Simulation summary

We ran HSE06 (partly with r²SCAN force constants) + T-matrix and Boltzmann transport on Fe substituting for Si in 3C-SiC (space group F-43m) (q = -1, S = 5/2, without phonon–carrier scattering, n_def = 1×10²⁰ cm⁻³) (remark: the same calculation in r2SCAN missed its lab check on dopants that give free carriers; leaves out scattering by the defect's spin or reorientation; may not be converged in the phonon mesh) and found that its lattice thermal conductivity at 300 K with defect scattering from the mass difference only is 337 W m⁻¹ K⁻¹.